First-principles data

With r²SCAN, we obtain for Ta on BeTe(110) an interface energy E_int of 0.61 J m⁻². Calculations on an AuSn/InP(100) stack with r2SCAN with HSE06 band edges (remark: this method failed its lab check) yield an electron injection barrier of 0.45 eV and a hole injection barrier of 0.89 eV. With r2SCAN+rVV10 with HSE06 band edges, we obtain for the tetragonal Si₃Ge(112) [diamond structure (110)]/rhombohedral BiFeO₃(112̄0) heterointerface a valence band offset of Si₃Ge with respect to BiFeO₃ of 2.35 eV and a conduction band offset of Si₃Ge with respect to BiFeO₃ of -0.21 eV. Calculations on a NbPd₃/GaP(100) stack with r²SCAN yield an interface energy E_int of 0.58 J m⁻². Calculations on TiSi₂(010) [Cmcm] deposited on tetragonal Ca₄As₂O(001) with r2SCAN+rVV10 with HSE06 band edges (remark: this method failed a lab check: a barrier's change between two metals on one substrate) yield an electron injection barrier of 0.42 eV and a hole injection barrier of 1.44 eV. With r2SCAN+rVV10 with HSE06 band edges, we obtain for Cu(111) on LiTaO3(10−10) (lithium niobate structure) an electron injection barrier of 1.45 eV. Calculations on the GaAs/In₀.₁₂₅Al₀.₆₂₅Ga₀.₂₅As₀.₃₇₅P₀.₆₂₅ interface grown on AlAs₀.₆₈₇₅P₀.₃₁₂₅(001) with HSE06 + spin-orbit coupling yield a conduction band offset of In₀.₁₂₅Al₀.₆₂₅Ga₀.₂₅As₀.₃₇₅P₀.₆₂₅ with respect to GaAs of 0.008 eV, a valence band offset of GaAs with respect to In₀.₁₂₅Al₀.₆₂₅Ga₀.₂₅As₀.₃₇₅P₀.₆₂₅ of 0.661 eV, a theoretical band gap of GaAs of 1.357 eV and a theoretical band gap of In₀.₁₂₅Al₀.₆₂₅Ga₀.₂₅As₀.₃₇₅P₀.₆₂₅ of 2.026 eV. Calculations on a largely disordered HfIr/HfO₂ stack, interfacial oxygen 2 nm⁻² with r²SCAN (remark: a learned potential made the glass; this method failed its lab check) yield an effective work function (EWF) of 3.741 eV. With r2SCAN+rVV10, we obtain for orthorhombic RuB₂(001)/M'-type GdTaO₄(111̄) a shortest interfacial contact distance of 2.09 angstrom and an interfacial dipole of -0.42 eV. Calculations on hexagonal Nb₄AlC₃(0001)/monoclinic Ba₃P₁₄(011) with r2SCAN+rVV10 yield a shortest interfacial contact distance of 2.45 angstrom and an interfacial dipole of 0.59 eV. With r2SCAN+rVV10, we obtain for rhombohedral Bi₃Se₄(0001)/cubic HfO₂(111) a shortest interfacial contact distance of 3.14 angstrom and an interfacial dipole of -0.05 eV. With r2SCAN+rVV10 with HSE06 band edges, we obtain for the mullite-type Bi₂Al₄O₉(010)/monoclinic Ga₂O₃(100) heterointerface a valence band offset of Bi₂Al₄O₉ with respect to Ga₂O₃ of 0.77 eV and a conduction band offset of Bi₂Al₄O₉ with respect to Ga₂O₃ of 0.47 eV. Calculations on largely disordered Sc3Nb on amorphous ZrO2 with 7 O/nm² between them with r2SCAN with HSE06 band edges (remark: a learned potential made the glass; doubtful) yield a hole injection barrier of 4.434 eV. With r2SCAN+rVV10, we obtain for B2 NdHg(100)/orthorhombic Sb₂S₃(100) a shortest interfacial contact distance of 2.79 angstrom and an interfacial dipole of -1.36 eV. Calculations on a NbPt₂/diamond(100) stack with r2SCAN with HSE06 band edges (remark: this method failed its lab check) yield an electron injection barrier of 4.21 eV and a hole injection barrier of 1.09 eV. Calculations on CsCl-type TiTc(110)/cubic InP(110) with r2SCAN+rVV10 yield a shortest interfacial contact distance of 2.37 angstrom and an interfacial dipole of 0.56 eV. With r²SCAN, we obtain for interstitial fluorine segregated at the ScSi(010)/Si(001) interface (1.69×10¹⁴ atoms/cm²) (remark: the Fermi level reaches a band edge; an idealized interface; this method failed its lab check) a change in electron barrier height upon doping of 0.01 eV. Calculations on fcc Co(110) deposited on half-Heusler YNiSb(110) with r2SCAN+rVV10 with HSE06 band edges (remark: this method failed a lab check: a barrier's change between two metals on one substrate) yield an electron injection barrier of 0.12 eV and a hole injection barrier of 0.28 eV. With r²SCAN, we obtain for a NiSb₂/diamond(111) stack an interface energy E_int of 3.51 J m⁻². Calculations on hexagonal BN(0001)/face-centered cubic Pt(111) with r2SCAN+rVV10 (remark: this method missed its lab check) yield a film electronic permittivity (out-of-plane) of 2.73. Calculations on Au(111) on a baddeleyite-structured HfO₂(111) substrate with r2SCAN+rVV10 yield an interfacial spacing d of 2.11 angstrom. Calculations on hexagonal Zn(0001) deposited on hexagonal Na₃Sb(0001) with r2SCAN+rVV10 with HSE06 band edges (remark: this method failed a lab check: a barrier's change between two metals on one substrate) yield an electron injection barrier of 0.15 eV and a hole injection barrier of 0.74 eV. With r2SCAN+rVV10, we obtain for tetragonal VNi₃(101)/hexagonal ZnS(101̄0) [4H polytype] (remark: this method failed a lab check: work of separation) a W_sep of 2.24 J m⁻². With r2SCAN+rVV10, we obtain for bcc Cr(100)/bixbyite Dy₂O₃(110) a shortest interfacial contact distance of 2.01 angstrom and an interfacial dipole of 2.47 eV. With HSE06, we obtain for N in place of Si at the interface of Er3Si5(11-21) on Si(001) (1.69×10¹⁴ per cm²) (remark: another sort of site lies lower; a coarse k-mesh; a lone dopant may differ; an idealized interface; the same calculation in r2SCAN failed its lab check) a change in electron barrier height upon doping of -0.04 eV. With r2SCAN+rVV10, we obtain for Pmmn Cu3Sn(100) on Fd-3m HfW2(111) a W_sep of 3.73 J m⁻², a shortest interfacial contact distance of 2.56 angstrom and an interfacial contact potential of 0.98 eV. With r2SCAN+rVV10 with HSE06 band edges, we obtain for the cubic RbI(100)/orthorhombic AlInN₂(010) [wurtzite (10-10)] heterointerface a valence band offset of RbI with respect to AlInN₂ of -1.15 eV and a conduction band offset of RbI with respect to AlInN₂ of 0.94 eV. Calculations on rhombohedral GaBO₃(101̄4)/monoclinic CaTiSiO₅(100) with r2SCAN+rVV10 yield a W_sep of 1.11 J m⁻², a shortest interfacial contact distance of 1.93 angstrom and an interfacial dipole of 1.32 eV. With r2SCAN with HSE06 band edges, we obtain for a Lu₃Si₅/Si(111) stack, with interfacial As (remark: this method failed its lab check) an electron injection barrier of 0.15 eV and a hole injection barrier of 0.97 eV. With r2SCAN+rVV10, we obtain for tetragonal AgAlSe₂(110)/trigonal CaCd₂As₂(101̄1) a W_sep of 0.54 J m⁻², a shortest interfacial contact distance of 2.54 angstrom and an interfacial dipole of 1.34 eV. With r2SCAN+rVV10 with HSE06 band edges, we obtain for Cmc21 Si2N2O(010) on I4/mmm CaO2(001) a valence band offset of Si₂N₂O with respect to CaO₂ of -0.09 eV and a conduction band offset of Si₂N₂O with respect to CaO₂ of 1.46 eV. Calculations on a Gd₃Si₅/Si(100) stack, with interfacial Be with r2SCAN with HSE06 band edges (remark: this method failed its lab check; 4f levels left out) yield an electron injection barrier of 0.35 eV and a hole injection barrier of 0.77 eV.